First-principles data

* Ir4In5Ga3 (P-43m), Ge atom occupying a Ga lattice site, 1 in every 6 substituted: vdW-DF-C09 (remark: doubtful: it includes the strain energy of another functional's geometry) substitution energy 0.25 eV
* Hf4S7Se (P3m1), As substituting for S (site 2 of 3), 1 in 21: PBE+D3(BJ) substitution energy 2.89 eV
* GeSi5N8 (Pm), Al atom occupying a Si lattice site (site 3 of 5), 1 in every 10 substituted: RPBE (remark: doubtful: it includes the strain energy of another functional's geometry) substitution energy 0.84 eV
* TiNbGe4 (C2), Mg atom occupying a Ti lattice site, 1 in every 5 substituted: PBE substitution energy 1.64 eV
* NbMo3S8 (Pmm2), In atom occupying a Mo lattice site (site 1 of 3), 1 in every 6 substituted: PET-OMat-S (machine-learned potential) (remark: doubtful: it includes the strain energy of another functional's geometry) substitution energy 4.46 eV
* Hf2Zr2N3 (R3m), Nb atom occupying a Hf lattice site (6-fold site), 1 in every 8 substituted: PBE substitution energy 1.40 eV
* ScInZr2N4 (R3m), Ga atom occupying an In lattice site, 1 in every 4 substituted: PET-OMAD-S (machine-learned potential) substitution energy -0.46 eV
* Ga5P2As3 (R3m), Sb atom occupying an As lattice site (site 2 of 3), 1 in every 12 substituted: r2SCAN+D3(BJ)-ATM (remark: doubtful: it includes the strain energy of another functional's geometry) substitution energy 0.88 eV